According to GW (G₀W₀@r2SCAN), CdAg$_2$SiTeSe$_3$ (#8) (start: r²SCAN) has a calculated band gap of 1.35 eV.

At the DFT-HSE06 level, HgCuPbAgTe$_4$ (#82) shows a calculated band gap of 0.00 eV.

At the r2SCANh level, alpha-quartz germanium(IV) oxide shows a calculated band gap of 5.27 eV. Measurements on GeO2 (P3121) find a band gap of 6.6 eV (hexagonal, quartz type).

According to DFT-HSE06, brannerite-type CdV2O6 (C2/m) has a calculated band gap of 3.62 eV.

According to DD-r2SCANH with spin-orbit coupling, BiLiSiO$_4$ (#62) has a calculated band gap of 5.11 eV.

According to DFT-HSE06, Hg$_4$SeS$_3$ (#31) has a calculated band gap of 0.27 eV.

At the DFT-HSE06 level, WNbKO$_6$ (#46) shows a calculated band gap of 4.67 eV.

According to DFT-r2SCAN, Mo$_6$BiGd$_3$O$_{24}$ (#1) has a calculated band gap of 3.26 eV.

According to r2SCAN+rVV10, Dy$_3$Nd (#194) (remark: 4f levels left out) has a calculated band gap of 0.00 eV.

According to DFT-HSE06, Ti$_2$K$_6$O$_7$ (#14) has a calculated band gap of 5.03 eV.

At the r2SCAN+rVV10 level, TcIn$_{36}$Te$_{17}$Se$_{18}$ (#156) shows a calculated band gap of 0.43 eV.

At the DFT-HSE06 level, CuSrP (#194) shows a calculated band gap of 0.34 eV.